DFT results

Task: estimate the ωB97M-V/SMD//B3LYP-D4 with no outer waters result for aqueous [NbO(C6H5O2)(OH)2(H2O)] (distorted octahedral, singlet, ligand bound by 1 phenolic O and 1 phenolic OH, protonated at coordinated phenolic O; ligand, in any protonation state: catecholate).
Answer: Wiberg bond order from Nb to the ligand's phenolic O 0.66, Wiberg bond order from Nb to the ligand's phenolic OH 0.15, WBI for the terminal Nb–oxo bond 1.81, smallest Wiberg bond order among the Nb–OH bonds 0.82, maximum Nb–OH Wiberg bond index 0.84 and WBI for the Nb–O_water bond 0.27